Formula & Symmetry & Method & Remark & Result \\
\hline
RbHgBiBrCl$_5$ & P1 & r²SCAN & - & highest zone-centre vibration of the computed cell 248.2 cm⁻¹; energy of mixing from RbHgBiBr6 and RbHgBiCl6 in the P312 structure -2.109 meV/atom \\
LuScTi$_4$Co$_6$ & I4/mmm & r²SCAN & doubtful: the cells may be in different spin or electronic states, so their differences needn't come from the stated change & highest zone-centre vibration of the computed cell 320.5 cm⁻¹ \\
PbSnTeSe & P2$_1$/m & GGA-PBEsol & - & highest zone-centre vibration of the computed cell 122.3 cm⁻¹ \\
Mg4Te5O3 & R3 & PET-OMAD-S (machine-learned potential) & - & highest zone-centre vibration of the computed cell 409.2 cm⁻¹ \\
Cd$_3$Hg$_3$Se$_2$Te$_2$S$_2$ & Cm & r²SCAN & - & highest zone-centre vibration of the computed cell 271.5 cm⁻¹; energy of mixing from Cd3Hg3Se2Te4 and Cd3Hg3Se2S4 in the Cm structure 11.82 meV/atom \\
Si2SnGe & Fmm2 & MACE-MPA-0 (machine-learned potential) & - & highest zone-centre vibration of the computed cell 313.1 cm⁻¹ \\
BaNbNO$_2$ & P4mm & HSE & - & highest zone-centre vibration of the computed cell 958.0 cm⁻¹ \\
Sn$_2$Si$_7$Ge & Cm & GGA-PBEsol & - & highest zone-centre vibration of the computed cell 485.8 cm⁻¹; energy of mixing from SnSi4 and SnGe4 in the C2/m structure 6.462 meV/atom \\
Sn$_6$SiGe$_3$ & R3m & GGA-PBEsol & - & highest zone-centre vibration of the computed cell 352.2 cm⁻¹; energy of mixing from Sn3Ge2 and Sn3Si2 in the R3m structure -0.578 meV/atom \\
LiLuSiCO$_6$ & R3 & GGA-PBEsol & - & highest zone-centre vibration of the computed cell 1370 cm⁻¹ \\
TiNbB2 & Pm & SevenNet-l3i5 (machine-learned potential) & - & highest zone-centre vibration of the computed cell 584.1 cm⁻¹; energy of mixing from NbB and TiB in the Cmcm structure -6.173 meV/atom \\
GeO & P4/nmm & rVV10 & - & highest zone-centre vibration of the computed cell 513.5 cm⁻¹ \\
LaSeF & Cmcm & HSE & - & highest zone-centre vibration of the computed cell 377.4 cm⁻¹ \\
Yb$_4$Ag$_3$PtSb$_4$ & P-43m & r²SCAN & - & highest zone-centre vibration of the computed cell 148.3 cm⁻¹; energy of mixing from YbPtSb and YbAgSb in the F-43m structure -15.24 meV/atom \\
SnSi3O8 & P3 & rigid-ion Morse (force field) & - & highest zone-centre vibration of the computed cell 1082 cm⁻¹ \\
Fr2Au2SeS & Amm2 & GGA-PBEsol & - & highest zone-centre vibration of the computed cell 332.2 cm⁻¹; energy of mixing from FrAuSe and FrAuS in the Cmcm structure 1.472 meV/atom \\
Te$_5$Se$_3$O$_{16}$ & Pm & MACE-MPA-0+D3(BJ) (machine-learned potential) & doubtful: it relaxed to a cell whose proportions differ from the given one's by over 8% & highest zone-centre vibration of the computed cell 851.6 cm⁻¹; energy of mixing from SeO2 and TeO2 in the P42/mbc structure -6.728 meV/atom \\
NaLi$_2$Bi & Immm & PBEsol+SOC & doubtful: differences from other cells or methods may come from unequal k-meshes, smearings or other settings & highest zone-centre vibration of the computed cell 308.1 cm⁻¹ \\
NiCo$_4$ & I4/m & SevenNet-0 (machine-learned potential) & - & highest zone-centre vibration of the computed cell 243.9 cm⁻¹ \\
BeHg$_3$Te$_2$S$_2$ & Cmm2 & SOGGA & - & highest zone-centre vibration of the computed cell 544.7 cm⁻¹ \\
Cd2SiGeP2Bi2 & C2 & r²SCAN & - & highest zone-centre vibration of the computed cell 407.9 cm⁻¹; energy of mixing from CdGePBi and CdSiPBi in the I212121 structure -0.961 meV/atom \\
zinc-blende SrO & - & GGA-PBEsol & - & highest zone-centre vibration of the computed cell 419.5 cm⁻¹ \\
Zn$_2$Sn$_2$PAs$_3$ & C2 & HSE & - & highest zone-centre vibration of the computed cell 330.6 cm⁻¹ \\
SnSi3Ge3C & Cm & GFN1-xTB (tight binding) & - & highest zone-centre vibration of the computed cell 462.4 cm⁻¹; energy of mixing from SnSi6C and SnGe6C in the Cm structure -48.14 meV/atom \\